First-principles data

PdPt2Se4 [Fd-3m, no. 227] / r2SCAN / G-modulus 29.4 GPa / E 80.7 GPa / Poisson's coefficient ν 0.37 / mass per unit volume 9.18 g cm⁻³ / bulk modulus 105 GPa / AU 0.05
C3H5CdNO2S [P212121] / r2SCAN+rVV10 / E_f -0.53 eV/atom
K2U2HfS6 [C2/m, no. 12] / r2SCAN+rVV10 / E_f -1.78 eV/atom
Mn3Fe [Immm, no. 71] / r2SCAN / bulk modulus K 91 GPa
Ba2Pd6SnAs [R-3m] / r2SCAN / unscreened Drude ħω_p 2.98 eV / smallest eigenvalue of the unscreened plasma frequency tensor 2.40 eV / first (lowest) plasmon energy 10.33 eV / solar-weighted absorptance of an optically thick sample 49 % / daylight transmission at 10 nm thickness 30 % / energy width ΔE of the hyperbolic window 0.00 eV
Y5Zr4Co4 [I4/m] / r2SCAN / DOS at the Fermi level 0.64 per eV per atom
ScPtSi [Pnma, no. 62] / r2SCAN / Sc 3d PDOS at EF (states/eV/Sc atom) 0.53 / Pt 5d PDOS at EF (states/eV/Pt atom) 0.17 / Si 3p PDOS at EF (states/eV/Si atom) 0.27
Co2NiPt [Pmm2, no. 25] / r2SCAN / size of the spin moment per cobalt atom with spin-orbit interaction included 2.08 Bohr magnetons / size of the spin moment per nickel atom with spin-orbit interaction included 0.84 Bohr magnetons / size of the spin moment per platinum atom with spin-orbit interaction included 0.36 Bohr magnetons / total ms (with SOC) 5.05 μB per formula unit